With r2SCAN+rVV10, we obtain for the etch reaction PbF2(s) + C2H6(g) → PbF(C2H5)(g) + HF(g) of PbF2 (bulk) (space group Fm-3m) an overall reaction energy per removed atom of 4.22 eV.

With ωB97M-V//r2SCAN+rVV10, we obtain for the reaction Zr* + 4 F* + 2 Sn(acac)2(g) → Zr vacancy + ZrF2(acac)2(g) + 2 SnF(acac)(g) at a top Zr atom (originally bonded to 6 F; already out on the surface, 6.4 Å from its lattice site) on fluorinated monoclinic ZrO2(-111), with 18.0 F per nm² (in a rebuilt form of the surface, 1.33 nm² cell) (remark: r2SCAN+rVV10 missed its lab check on which materials etch; the last uptake includes an O atom's return to its site; the surface has many rebuilt forms, and lower ones may exist; the surface is metastable, as it has a lower form) an overall reaction energy per removed atom of 1.64 eV.